Simulation summary

crystal, space group, case, theory, result
L12 Ni3Fe, -, "Rh_{Ni} center, 1 in every 24 substituted", HSE06, electronic density of states near the Fermi level (within about 0.4 eV) 0.225 states/eV per atom; spin polarization near the Fermi level -4.98 %; largest local magnetic moment (spin contribution) 3.525 μ_B
Ti2AlC MAX phase, -, "Zn_{Ti} center, 1 in every 16 substituted", r2SCAN+rVV10, electronic density of states near the Fermi level (within about 0.4 eV) 0.431 states/eV per atom
Ta2Mo3, I4/mmm, "neutral Mo-on-Ta antisite, 25-atom cell", r2SCAN+D3(BJ)+SOC, electronic density of states near the Fermi level (within about 0.4 eV) 0.497 states/eV per atom
orthorhombic NbRuCoNi, Pmmm, "V_{Nb}× center, 32 atoms/cell", PBEsol, electronic density of states near the Fermi level (within about 0.4 eV) 1.087 states/eV per atom; spin polarization near the Fermi level -11.30 %; net spin magnetization integrated over the cell 8.995 μ_B; largest local magnetic moment (spin contribution) 0.900 μ_B
monoclinic Ag2Ta2Se5S, Cm, -, LDA, electronic density of states near the Fermi level (within about 0.4 eV) 0.109 states/eV per atom
Nb3Cr3C, Fd-3m, "Sc substituting for Nb, 1 in 12", BEEF-vdW, electronic density of states near the Fermi level (within about 0.4 eV) 0.841 states/eV per atom
cubic V6MoSi, Pm-3, -, LAK, electronic density of states near the Fermi level (within about 0.4 eV) 0.837 states/eV per atom
cubic quadruple perovskite Mn7CdO12, -, "V_{Mn}× center (6-fold site), 40 atoms/cell", PBEsol, electronic density of states near the Fermi level (within about 0.4 eV) 0.218 states/eV per atom; spin polarization near the Fermi level 45.97 %; net spin magnetization integrated over the cell 46.99 μ_B; largest local magnetic moment (spin contribution) 3.288 μ_B
triclinic Sc5SbTe5, P-1, "V_{Te}× center (site 2 of 3), 33 atoms/cell", r2SCAN, electronic density of states near the Fermi level (within about 0.4 eV) 0.474 states/eV per atom
Mn2Fe2Co2GaAl, P-4m2, -, PBEsol, electronic density of states near the Fermi level (within about 0.4 eV) 0.859 states/eV per atom; spin polarization near the Fermi level 74.85 %; largest local magnetic moment (spin contribution) 2.406 μ_B
orthorhombic TaMoSe3Te, Pmm2, -, OFR2, electronic density of states near the Fermi level (within about 0.4 eV) 0.611 states/eV per atom
tetragonal Ca2IrInN, P4/mmm, "Mn_{Ir} center, 1 in every 6 substituted", r2SCAN+rVV10, electronic density of states near the Fermi level (within about 0.4 eV) 0.413 states/eV per atom; spin polarization near the Fermi level 5.46 %; largest local magnetic moment (spin contribution) 3.040 μ_B
trigonal SrCu2SnSb2, P-3m1, -, PBEsol, electronic density of states near the Fermi level (within about 0.4 eV) 0.197 states/eV per atom
MoVS3Se, P1, -, HSE06+D3(BJ), electronic density of states near the Fermi level (within about 0.4 eV) 0.336 states/eV per atom
tetragonal BaZn3Ga4, P4/mmm, "Ge_{Ga} center, 1 in every 16 substituted", r2SCAN, electronic density of states near the Fermi level (within about 0.4 eV) 0.335 states/eV per atom
TaNbInC, P-6m2, -, LDA, electronic density of states near the Fermi level (within about 0.4 eV) 0.429 states/eV per atom